Simulation summary

monoclinic AgKB₂O₄ (Cm, #8)
functional: DFT-PBEsol
remark: doubtful: the cell and its end members may not have kept one structure
energy relative to the composition-weighted average of AgBO₂ and KBO₂ in their C2/m forms: 35.05 meV atom⁻¹